DFT results

formula	functional	remark	result
InGaN$_{2}$(010) (Pmc2$_{1}$) [wurtzite (10-10)]/AlInN$_{2}$(010) (Pmc2$_{1}$) [wurtzite (10-10)] interface	r2SCAN+rVV10 with HSE06 band edges	-	valence band offset ΔE$_{v}$ (positive if lower in the substrate) 0.36 eV; conduction band offset ΔE$_{c}$ (positive if lower in the substrate) -0.56 eV
film of ScPd$_{3}$ on silicon(110)	r2SCAN	-	interfacial energy -0.05 J/m2
gallium phosphide (111)B (F$\bar{4}$3m)/aluminum arsenide (111)A (F$\bar{4}$3m) interface, lattice match 3	r2SCAN+rVV10 with dielectric-dependent hybrid r2SCAN band edges	not checked against measurements	valence band offset ΔE$_{v}$ (positive if lower in the substrate) 0.11 eV; conduction band offset ΔE$_{c}$ (positive if lower in the substrate) 0.17 eV
pentatitanium trisilicide (10$\bar{1}$0) (P6$_{3}$/mcm)/bismuth tetratitanate (100) (C2/c) interface	r2SCAN+rVV10	-	shortest interatomic distance across the interface 1.89 Å; interface dipole Δ -0.25 eV